Calculated properties

HSE06 hybrid DFT run on rhombohedral Zr2GaN (space group R-3m, #166) finished: density of states within about 0.2 eV of the Fermi level = 0.309 states/eV per atom, mean Fermi velocity = 5.524 10⁵ m/s
r2SCAN meta-GGA run on Ba2N2F (space group C2/c), -2% biaxial strain in the (001) plane finished: density of states within about 0.2 eV of the Fermi level = 0.352 states/eV per atom, mean in-plane stress, positive in tension = -1.770 GPa
r2SCAN meta-GGA run on orthorhombic Mg2La3Zn (space group Cmmm, #65) (remark: doubtful: the average over energy may be far from the value at the Fermi level itself, and can even change the other way) finished: density of states within about 0.2 eV of the Fermi level = 1.047 states/eV per atom
r2SCAN meta-GGA run on Fe2Ni2In (space group R-3m) finished: density of states within about 0.2 eV of the Fermi level = 0.893 states/eV per atom, spin polarisation near the Fermi level = -63.80 %, largest spin moment on one atom = 3.000 μB